{"formula": "P21/c monoclinic phase of Hf0.5Zr0.5O2 with Al dopants on 6.25% of cation sites and Ta co-dopants on 6.25%", "case": "stress-free, one quasi-random Hf14Zr14Al2Ta2O64 cell", "xc": "DFT (LDA)", "remark": "not checked against measurements", "tr(ε∞)/3": 5.12}
{"formula": "ZrO2 (polar orthorhombic Pca2₁) doped with K on 6.25% of the cation sublattice and charge-balanced by vacancies on 4.69% of O sites", "case": "stress-free, one quasi-random Zr30K2O61 cell", "xc": "DFT-PBEsol", "remark": "not checked against measurements; a more distorted form of the stress-free polar phase is lower", "tr(ε∞)/3": 5.31}